β-Ga2O3(100) slab in vacuum (6 cation layers, bulk space group C2/m), indexed on a 12.2 × 3.0 × 5.8 Å cell, 2×1 cell, bare, doped with 1 Mg for Ga and 1 interstitial H per 35 Å² cell, dopants in the outermost cation layer
functional: r²SCAN+rVV10
remark: not checked against measurements
solution energy (taking up rock-salt MgO and H2O and giving off β-Ga2O3): -0.550 eV per Mg
change on doping in the vacuum-level step (face near the dopants minus far face): -1.10 eV